DFT results

Sc2TiB4N (space group R-3m) / DFT-PBEsol / theoretical density: 4.23 g/cc / decomposition energy (negative if stable): 29 meV/atom / total DOS at the Fermi energy: 0.26 per eV per atom
Sc3GeSe2 (space group Immm) / DFT-r2SCAN / theoretical density: 4.90 g/cc / decomposition energy (negative if stable): -19 meV/atom / cohesive energy: 5.11 eV per atom / total DOS at the Fermi energy: 0.31 per eV per atom
Ti6Be2BC6 (space group R-3m), no spin / DFT-r2SCAN / theoretical density: 4.45 g/cc / cohesive energy: 6.60 eV per atom / total DOS at the Fermi energy: 0.171 per eV per atom
Zr7TaN8 (space group Fm-3m) / DFT-r2SCAN / theoretical density: 8.16 g/cc / decomposition energy (negative if stable): 59 meV/atom / cohesive energy: 7.20 eV per atom / total DOS at the Fermi energy: 0.35 per eV per atom
KNa5AlAs3 (space group P-1) / DFT-r2SCAN / theoretical density: 2.76 g/cc / cohesive energy: 2.45 eV per atom
AlSiP3 (space group Pnma) / r²SCAN+rVV10 / theoretical density: 2.67 g/cc / decomposition energy (negative if stable): 76 meV/atom / cohesive energy: 4.16 eV per atom
MnCoGa2 (space group Pnma) / DFT-r2SCAN / theoretical density: 7.33 g/cc / decomposition energy (negative if stable): 98 meV/atom / cohesive energy: 3.54 eV per atom / total DOS at the Fermi energy: 0.13 per eV per atom
Ge3AsO8 (space group Immm) / DFT-r2SCAN / theoretical density: 5.96 g/cc / decomposition energy (negative if stable): 126 meV/atom / cohesive energy: 4.61 eV per atom / total DOS at the Fermi energy: 0.17 per eV per atom
AlS2 (space group P-3m1) / rev-vdW-DF2 / theoretical density: 2.86 g/cc / decomposition energy (negative if stable): 246 meV/atom / total DOS at the Fermi energy: 0.61 per eV per atom
Pd2HfS6 (space group P3m1) / r²SCAN+rVV10 / theoretical density: 5.42 g/cc / decomposition energy (negative if stable): 81 meV/atom / cohesive energy: 4.54 eV per atom
NaSn6As7 (space group R-3) / DFT-r2SCAN / theoretical density: 6.32 g/cc / decomposition energy (negative if stable): 67 meV/atom / cohesive energy: 3.00 eV per atom / total DOS at the Fermi energy: 0.27 per eV per atom
Al7Sn2GeSiSb7 (space group P3m1) / r²SCAN+rVV10 / theoretical density: 4.40 g/cc / decomposition energy (negative if stable): 48 meV/atom / cohesive energy: 3.56 eV per atom
CdAlSiAs3 (space group Cc) / DFT-r2SCAN / theoretical density: 4.60 g/cc / decomposition energy (negative if stable): 20 meV/atom / cohesive energy: 3.31 eV per atom
Pb2CdMnS2Br4 (space group C2/m) / r²SCAN+U+rVV10 / theoretical density: 6.05 g/cc
HgCdAsI (space group Pna21) / r²SCAN+rVV10 / theoretical density: 6.34 g/cc / decomposition energy (negative if stable): 18 meV/atom / cohesive energy: 1.95 eV per atom
HfNbC2 (space group P63/mmc) / DFT-r2SCAN / theoretical density: 10.22 g/cc / decomposition energy (negative if stable): 92 meV/atom / cohesive energy: 7.79 eV per atom / total DOS at the Fermi energy: 0.29 per eV per atom
BaCaNb2O6 (space group Pmn21) / DFT-r2SCAN / theoretical density: 5.78 g/cc / decomposition energy (negative if stable): 81 meV/atom / cohesive energy: 6.44 eV per atom / total DOS at the Fermi energy: 0.28 per eV per atom
K2GaAlSn4 (space group Cc) / DFT-r2SCAN / theoretical density: 4.60 g/cc / decomposition energy (negative if stable): 11 meV/atom / cohesive energy: 2.86 eV per atom
Fe2Ga3N5 (space group Imm2) / DFT-r2SCAN / theoretical density: 5.73 g/cc / decomposition energy (negative if stable): 55 meV/atom / cohesive energy: 4.58 eV per atom
Zr5NbN6 (space group C2/m) / DFT-r2SCAN / theoretical density: 7.40 g/cc / decomposition energy (negative if stable): 44 meV/atom / cohesive energy: 7.10 eV per atom / total DOS at the Fermi energy: 0.33 per eV per atom
LiBiSnTe3 (space group Imm2) / r²SCAN+rVV10 / theoretical density: 6.57 g/cc / cohesive energy: 3.01 eV per atom / total DOS at the Fermi energy: 0.032 per eV per atom
ScB3 (space group P6/mmm) / DFT-r2SCAN / theoretical density: 2.94 g/cc / decomposition energy (negative if stable): 319 meV/atom / cohesive energy: 6.01 eV per atom / total DOS at the Fermi energy: 0.29 per eV per atom
La8Mg2N9 (space group R-3m) / DFT-r2SCAN / theoretical density: 6.40 g/cc / decomposition energy (negative if stable): 17 meV/atom / cohesive energy: 5.50 eV per atom / total DOS at the Fermi energy: 0.16 per eV per atom
tetragonal zircon BiVO4 / DFT-r2SCAN / theoretical density: 6.26 g/cc / decomposition energy (negative if stable): -61 meV/atom / cohesive energy: 5.17 eV per atom; vs expt.: density = 6.25 g/cm³ (dreyerite, X-ray)
Si2As2O7 (space group P3) / DFT-r2SCAN / theoretical density: 3.01 g/cc / decomposition energy (negative if stable): 63 meV/atom / cohesive energy: 5.34 eV per atom
Ac3Au3As4 (space group I-43d) / DFT-r2SCAN / theoretical density: 10.17 g/cc / decomposition energy (negative if stable): 61 meV/atom / cohesive energy: 4.26 eV per atom
CrBeC2 (space group I-42d) / DFT-r2SCAN / theoretical density: 3.61 g/cc / decomposition energy (negative if stable): 774 meV/atom / cohesive energy: 4.96 eV per atom / total DOS at the Fermi energy: 0.04 per eV per atom
NaCl-type ThN / DFT-r2SCAN / theoretical density: 11.83 g/cc / cohesive energy: 7.09 eV per atom / total DOS at the Fermi energy: 0.51 per eV per atom; vs expt.: density = 11.9 g/cm³, cohesive energy = 1426 kJ/mol (heats of formation)
RbZnBrCl2 (space group Pnma) / DFT-r2SCAN / theoretical density: 3.30 g/cc / decomposition energy (negative if stable): 22 meV/atom / cohesive energy: 2.88 eV per atom
Mg15NiO16 (space group R-3m) / r²SCAN+U / theoretical density: 3.80 g/cc / decomposition energy (negative if stable): 3 meV/atom
CsRbCd3Te4 (space group Ima2) / r²SCAN+rVV10 / theoretical density: 5.31 g/cc / decomposition energy (negative if stable): 3 meV/atom / cohesive energy: 2.58 eV per atom
Ba2Pd2Au (space group Cmce) / DFT-r2SCAN / theoretical density: 8.58 g/cc / decomposition energy (negative if stable): 43 meV/atom / cohesive energy: 3.80 eV per atom / total DOS at the Fermi energy: 0.65 per eV per atom